Simulation summary

Sn→Al substitution (Sn in place of Al) at the Σ3 (111)[1-10] symmetric tilt GB in CsCl-structure NiAl (most open Al substitutional site, solute coverage 1/0.57 nm⁻²) was studied in r2SCAN (remark: not checked against measurements), where its ΔE$_{seg}$ from a substitutional site in bulk NiAl (negative = attractive) equals -0.90 eV.
Within r2SCAN, P substituting for Al at the coincidence interface of NiAl(110) with N-terminated wurtzite AlN(000-1) (substituting for Al 3.0 Å from the interface plane, one solute atom per 0.93 nm², matched at 8:11 surface cells, rotated by 12.4°, AlN strained by 3.7% and -2.7%) (remark: not checked against measurements; an idealized interface, with no sites tried inside the AlN) is found to have a ΔE$_{seg}$ from a substitutional site in bulk NiAl (negative = attractive) of -0.97 eV.